Simulation summary

BEEF-vdW predicts that Sr2ZnCdO2Te2 (space group Cm) has a ΔEf of -1.60 eV per atom.